When SnSTe (space group P3m1) is calculated with r2SCAN, the density of states within about 0.2 eV of the Fermi level is 0.226 states/eV per atom. We ran PBEsol on a (110)-oriented cubic InLi surface (space group Pm3̄m, cubic) (thickness t = 9.4 Å) (remark: doubtful) and found that its density of states within about 0.2 eV of the Fermi level is 0.270 states/eV per atom. When a (112̄0)-oriented hexagonal VNb₃C₂N₂ surface (space group P6̄m2, hexagonal) (thickness t = 3.6 Å) is calculated with PBE, the density of states within about 0.2 eV of the Fermi level is 0.920 states/eV per atom. We ran r2SCAN on a (010)-oriented orthorhombic NbTiGe₄ surface (space group Amm2, orthorhombic) (thickness t = 9.3 Å) and found that its density of states within about 0.2 eV of the Fermi level is 0.517 states/eV per atom. When the (0001) surface of hcp Cu (space group P63/mmc) (8.4 Å film) is calculated with PBE, the density of states within about 0.2 eV of the Fermi level is 0.367 states/eV per atom. When a (112̄0)-oriented hexagonal NbTaC₂ surface (space group P6̄m2, hexagonal) (thickness t = 4.5 Å) is calculated with LDA, the density of states within about 0.2 eV of the Fermi level is 0.607 states/eV per atom. When a (001)-oriented orthorhombic Nb₂Ti₃N₅ surface (space group Immm, orthorhombic) (thickness t = 22.8 Å) is calculated with r2SCAN+rVV10, the density of states within about 0.2 eV of the Fermi level is 0.446 states/eV per atom. We ran r2SCAN on a slab model of the (010) surface of WTaSi₄ (~8 Å thick ({001} of the parent tetragonal lattice)) (remark: doubtful) and found that its density of states within about 0.2 eV of the Fermi level is 0.328 states/eV per atom.